crystal	symmetry	theory	ħω_p (Drude) [eV]
Pt₃Si	I4/mcm	r²SCAN, from the optical spectrum	2.57